{"compound": "Mg4La2PtAg", "space_group": "Amm2", "method": "PET-OMAD-S (machine-learned potential)", "lowest optical phonon at the zone centre (negative if imaginary) [cm⁻¹]": 17.56}
{"compound": "Pt5AlGe", "space_group": "P4/mmm", "method": "PBEsol", "lowest optical phonon at the zone centre (negative if imaginary) [cm⁻¹]": 71.27}
{"compound": "Ca3MgGe4O12", "space_group": "Pm", "method": "rigid-ion Morse (force field)", "lowest optical phonon at the zone centre (negative if imaginary) [cm⁻¹]": 41.75}
{"compound": "Mg2SiSe4", "space_group": "Fd-3m", "method": "PET-OMat-S (machine-learned potential)", "lowest optical phonon at the zone centre (negative if imaginary) [cm⁻¹]": 70.27}
{"compound": "CoIrAgCu", "space_group": "Pmm2", "method": "SevenNet-0 (machine-learned potential)", "lowest optical phonon at the zone centre (negative if imaginary) [cm⁻¹]": 57.57}
{"compound": "In2Al3As4Sb", "space_group": "Imm2", "method": "PBEsol", "lowest optical phonon at the zone centre (negative if imaginary) [cm⁻¹]": 38.02}
{"compound": "RbLiPtF6", "space_group": "P312", "method": "PBEsol", "lowest optical phonon at the zone centre (negative if imaginary) [cm⁻¹]": 60.83}
{"compound": "Mg3Pd4In2", "space_group": "P-3m1", "method": "MACE-MPA-0 (machine-learned potential)", "lowest optical phonon at the zone centre (negative if imaginary) [cm⁻¹]": 51.68}
{"compound": "Au2Bi3", "space_group": "P63/mmc", "method": "HSE06", "lowest optical phonon at the zone centre (negative if imaginary) [cm⁻¹]": 27.39}
{"compound": "ScAu4As2", "space_group": "P42/mnm", "method": "MACE-MPA-0 (machine-learned potential)", "lowest optical phonon at the zone centre (negative if imaginary) [cm⁻¹]": -99.78}
{"compound": "GdBi2O4Cl", "space_group": "P4/mmm", "system": "biaxial ε∥ = -3%, (001) plane", "method": "r²SCAN", "lowest optical phonon at the zone centre (negative if imaginary) [cm⁻¹]": 61.82}
{"compound": "Co5In2Ni", "space_group": "R3m", "method": "PET-OMat-S (machine-learned potential)", "lowest optical phonon at the zone centre (negative if imaginary) [cm⁻¹]": 49.23}